{"formula": "orthorhombic Ba3LaMn2O8", "sg": "Amm2, #38", "xc": "PBE+U", "net magnetization [Bohr magnetons per atom]": 0.5}
{"formula": "orthorhombic BaVO2S", "sg": "Pmm2, #25", "case": "+1.5% [010] uniaxial strain", "xc": "r2SCAN", "net magnetization [Bohr magnetons per atom]": 0.2}
{"formula": "orthorhombic MnFePdNi5", "sg": "Amm2, #38", "case": "-3% equibiaxial strain in (001)", "xc": "PBE", "net magnetization [Bohr magnetons per atom]": 1.2}
{"formula": "orthorhombic GdCoGeSi2", "sg": "Cmmm, #65", "xc": "PBE+U", "net magnetization [Bohr magnetons per atom]": 1.4}